{"compound": "amorphous InGaZnO4 of low density (5.24 g/cm³)", "system": "In atom (bonded to 6 O at 2.10 to 2.50 Å), defect-free, quenched sample 2", "method": "r2SCAN with semicore states", "remark": "such values missed their lab check, which had only other elements; a learned potential made the glass", "C_Q(¹¹⁵In) [MHz]": -257}